DFT results

| Formula | Symmetry | Theory | Result |
|---|---|---|---|
| LaPdSn | Imm2 | a learned potential, quasi-harmonic to first order, on a structure that the potential relaxed and DFT didn't | mean linear thermal expansion at 300 K by a learned potential 11.3 10⁻⁶/K; mean linear thermal expansion from 300 to 1000 K by a learned potential 11.5 10⁻⁶/K; mean Grüneisen parameter at 300 K by a learned potential 1.71; thermal pressure coefficient at 300 K by a learned potential 2.88 MPa/K; thermal expansion along a at 300 K by a learned potential 10.9 10⁻⁶/K; thermal expansion along b at 300 K by a learned potential 13.9 10⁻⁶/K |
| CsClF | I4/mmm, tetragonal | r2SCAN | electronic permittivity by r2SCAN 2.69 |